Calculated properties

Sr6YMn(BO3)6 (P-1, No. 2), V_Mn^{×}, manganese-rich environment by r2SCAN+U => energy of formation 5.7 eV
Sn3GeTe4 (P4/mmm) by r2SCAN+rVV10 => theoretical energy gap including spin-orbit interaction 0.00 eV
wurtzite indium(III) phosphide (P6_3mc, No. 186), In_P by r2SCAN+rVV10 with HSE06 band edges => transition level ε(2-/-) measured from the VBM 1.33 eV, transition level ε(2-/-) measured down from the CBM 0.14 eV
Si2N2O (disilicon dinitride oxide) (Cmc2_1, No. 36), (N_O–Al_Si) defect complex by PBE0 => association energy (Al_Si^{×} + N_O^{×} → (Al_Si-N_O)^{×}, energy released on pairing) 0.41 eV, association energy (Al_Si′ + N_O^{×} → (Al_Si-N_O)′, energy released on pairing) -0.29 eV, association energy (Al_Si′ + N_O′ → (Al_Si-N_O)′′, energy released on pairing) -1.71 eV